DFT results

At the PBEsol level, Si5CGe4 in Imm2, orthorhombic (+1.5% biaxial strain parallel to (001), zero out-of-plane strain) shows a lowest Γ-point phonon frequency excluding acoustic modes (imaginary reported as negative) of 72.14 1/cm.
At the PBEsol level, SnCu2Ag in Pmn21, orthorhombic (under biaxial strain of +1% in the (001) plane) shows a computed bandgap of 0.00 eV.
At the TPSS level, Ge4Si5C5 in Cm, monoclinic (remark: doubtful: it includes the strain energy of another functional's geometry) shows a formation enthalpy of 0.41 eV atom⁻¹.
At the LDA+U level, titanium orthosilicate in Cmmm, orthorhombic shows a direction-averaged hole mass m_h (harmonic mean) of 1.586 m0, a polycrystalline shear modulus in the Voigt-Reuss-Hill approximation of 140.5 GPa, a Hill-averaged Young's modulus of 359.0 GPa, a Poisson's ratio (Voigt–Reuss–Hill average) of 0.278 and a longitudinal wave velocity of the polycrystalline aggregate of 10.31 km/s.